* three-coordinated Si dangling-bond site (all three neighbours O) near the interface of SiO2 on a Si(001) substrate, interface model 3, 3.6 Å into the amorphous SiO2 from interface 2, total charge 0, reaction: Si• + H2S → Si-SH + H: HSE06 (remark: one path at one site in one model; not checked against measurements) energy barrier from the initial state to the transition state 0.19 eV, E_TS − E_FS 0.10 eV, reaction energy (negative = exothermic) 0.09 eV
* V_O near the nitrided SiO2/polar-face 4H-SiC interface, 2.1 Å into the amorphous SiO2 from interface 1, the Si face, (0001), of 4H-SiC against nitrided SiO2, total charge 0, reaction: Si-Si + H2O → Si-OH + H-Si: HSE06 (remark: one path at one site in one model; not checked against measurements) energy barrier from the initial state to the transition state 0.75 eV, E_TS − E_FS 2.59 eV, reaction energy (negative = exothermic) -1.84 eV
* silicon dangling bond back-bonded to three silicon atoms near the interface of HfSiO4 with Si(001), 0.5 Å into the Si from interface 2, the lower (001) face of Si against HfSiO4, total charge -1, reaction: Si-H → H in one of that atom's back bonds: HISS (remark: one path at one site in one model; a carrier stays in the bands, so the reacting atoms have another charge; the same calculation in HSE06 missed its lab check) energy barrier from the initial state to the transition state 1.83 eV, E_TS − E_FS 0.21 eV, reaction energy (negative = exothermic) 1.63 eV
* a Ge dangling bond (backed by two Si and one Ge) near the interface of SiO2 on relaxed Si0.25Ge0.75(001), 0.9 Å into the Si0.25Ge0.75 from interface 1, total charge 0, reaction: Ge-H + HF → Ge-F + H2: r2SCAN (remark: one path at one site in one model; an end point may not be fully relaxed; not checked against measurements) energy barrier from the initial state to the transition state 1.75 eV, E_TS − E_FS 0.92 eV, reaction energy (negative = exothermic) 0.83 eV
* Ga dangling bond back-bonded to three N atoms near the interface of SiO2 on the polar faces of GaN, 0.7 Å into the GaN from interface 1, the Ga face, (0001), of GaN against SiO2, total charge 0, reaction: among the atoms of Ga-H + HF, a step that breaks Ga-H and F-H and forms Ga-F, Ga-H and H-H: HSE06 (remark: one path at one site in one model; a more direct path may be much lower; an end point may not be fully relaxed; the path dips below its start; not checked against measurements) energy barrier from the initial state to the transition state 0.21 eV
* a Ge dangling bond (backed by three O) near the interface of GeO2 on Ge(001), 3.7 Å into the amorphous GeO2 from interface 2, total charge 0, reaction: Ge-H + NH3 → Ge-NH2 + H2: HISS (remark: one path at one site in one model; the bonds that change differ from those named; not checked against measurements) energy barrier from the initial state to the transition state 1.33 eV
* regular Si-O bond in the near-interface region of SiO2 on the (001) surface of Si0.75Ge0.25 strained to Si, 0.8 Å into the amorphous SiO2 from interface 1, total charge 0, reaction: Si-O + NH3 → Si-NH2 + H-O: r2SCAN+rVV10 (remark: one path at one site in one model; may include a change elsewhere in the stack; not checked against measurements) energy barrier from the initial state to the transition state 2.31 eV, E_TS − E_FS 0.39 eV, reaction energy (negative = exothermic) 1.93 eV
* near-interface Ge dangling-bond defect backed by one Ge and two Si at SiO2 on relaxed Si0.5Ge0.5(001), 0.5 Å into the Si0.5Ge0.5 from interface 2, total charge 0, reaction: Ge• + HF → Ge-F + H: HISS (remark: one path at one site in one model; the released atom ends up bonded, not free; not checked against measurements) energy barrier from the initial state to the transition state 1.32 eV, E_TS − E_FS 1.33 eV, reaction energy (negative = exothermic) 0.00 eV
* N vacancy in the interfacial region of pseudomorphic Al0.25Ga0.75N on GaN(0001), 6.2 Å into the GaN from interface 2, the N face, (000-1), of GaN against Al0.25Ga0.75N, total charge +1, reaction: the N vacancy + H2 → 2 H on its cations: HSE06 (remark: one path at one site in one model; not checked against measurements) energy barrier from the initial state to the transition state 0.17 eV, E_TS − E_FS 1.92 eV, reaction energy (negative = exothermic) -1.74 eV
* a regular Al-O bond near the interface of amorphous Al2O3 on SnO(001), 1.5 Å into the amorphous Al2O3 from interface 1, total charge 0, reaction: Al-O + H2 → Al-H + H-O: HISS (remark: one path at one site in one model; not checked against measurements) energy barrier from the initial state to the transition state 0.47 eV, E_TS − E_FS 0.69 eV, reaction energy (negative = exothermic) -0.22 eV
* near-interface O dangling bond back-bonded to three Hf for amorphous HfO2 on monolayer WS2, 1.8 Å into the amorphous HfO2 from interface 1, total charge 0, reaction: O-H + H′2 → O-H′ + HH′: HSE06+D3(BJ) (remark: one path at one site in one model; an end point may not be fully relaxed; more than one step, with one saddle converged; the path dips below its start; not checked against measurements) energy barrier from the initial state to the transition state 1.06 eV
* vacant O site near the interface of SiO2 on both polar faces of Al0.25Ga0.75N, 3.0 Å into the amorphous SiO2 from interface 1, the metal face, (0001), of Al0.25Ga0.75N against SiO2, total charge 0, reaction: Si-Si + H2O → Si-OH + H-Si: HISS (remark: one path at one site in one model; the molecule starts bonded to another atom; may include a change elsewhere in the stack; more than one step, with one saddle converged; not checked against measurements) energy barrier from the initial state to the transition state 3.71 eV